Task: estimate the r2SCAN on HSE06 geometries result for a nearest-neighbor Si_Ga–Mn_Ga pair in wurtzite gallium(III) nitride (P63mc) (charge 0, spin 5/2, about Cs symmetry, nucleus: Ga with 4 N at 1.91 to 1.97 Å, 3.19 Å from the atom with the most spin, mean of 2 alike) (remark: the isotropic part lacks core polarization; in a test radical the isotropic part was over 25% off the all-electron value).
Answer: isotropic hyperfine parameter a(⁶⁹Ga) 9.79 MHz and ⁶⁹Ga anisotropic hyperfine parameter b (A∥ = a + 2b) 0.64 MHz

Task: estimate the HSE06 result for a nearest-neighbor Zr_Ga–Zn_Ga pair in β-gallia (C2/m) (charge +1, spin 1/2, on the Ga site with 4 O at a mean 1.84 Å and the Ga site with 6 O at a mean 2.00 Å, about C1 symmetry, nucleus: Ga with 6 O at 1.92 to 2.06 Å, 2.02 Å from the atom with the most spin) (remark: the isotropic part lacks core polarization).
Answer: isotropic hyperfine parameter a(⁶⁹Ga) -48.3 MHz and ⁶⁹Ga anisotropic hyperfine parameter b (A∥ = a + 2b) -0.15 MHz

Q: What does HSE06 give for an Ir_Ga center in ZB gallium(III) arsenide (charge 0, spin 1, about Cs symmetry, nucleus: Ga with 4 As at 2.45 to 2.49 Å, 3.99 Å from the atom with the most spin, mean of 2 alike) (remark: the ground state is unsure; the isotropic part lacks core polarization)?
A: The isotropic hyperfine parameter a(⁶⁹Ga) is 36.6 MHz and the ⁶⁹Ga anisotropic hyperfine parameter b (A∥ = a + 2b) is 2.07 MHz.

Q: What does PBEsol on HSE06 geometries give for a Sn_P center in cubic gallium(III) phosphide (charge 0, spin 1/2, about C1 symmetry, nucleus: Ga with 3 P at 2.33 to 2.34 Å and 1 Sn at 2.66 Å, 2.66 Å from the atom with the most spin) (remark: the isotropic part lacks core polarization)?
A: The isotropic hyperfine parameter a(⁶⁹Ga) is 94.8 MHz and the ⁶⁹Ga anisotropic hyperfine parameter b (A∥ = a + 2b) is 43.5 MHz.